Simulation summary

AlN, $\mathrm{V_{Al}}$–$\mathrm{Zn_{Al}}$ complex, charge 0, spin 1, about Cs symmetry, nucleus: Al with 4 N at 1.87 to 1.88 Å, 3.82 Å from the atom with the most spin, mean of 2 alike | DD-PBE0 on HSE06 geometries (remark: the ground state is unsure; may be spin-contaminated) | ²⁷Al nuclear quadrupole coupling constant (NQCC): 3.27 MHz | net unpaired spin inside the atomic Voronoi polyhedron: 0.001 electrons